DFT results

According to r²SCAN, RbLiNd2Mo4O16 [C2/c] has an average atomic basin volume of rubidium from Bader analysis of 24.6 Å^3, an average atomic basin volume of lithium from Bader analysis of 3.4 Å^3, an average atomic basin volume of neodymium from Bader analysis of 16.0 Å^3, an average atomic basin volume of molybdenum from Bader analysis of 9.9 Å^3 and an average atomic basin volume of oxygen from Bader analysis of 14.9 Å^3.